DFT results

When the neutral As_P defect in tetragonal Ga2AlPAs2 (I-4m2, no. 119) (30-atom simulation cell, with respect to the elemental phases) is calculated with PET-OMAD-S (machine-learned potential), the defect formation enthalpy ΔHf is 0.15 eV. When tetragonal NaTlGa2Te4 (I422, no. 97) is calculated with vdW-DF-cx, the S-wave velocity of the polycrystalline material is 1.746 km/s and the θD^el is 187.8 K.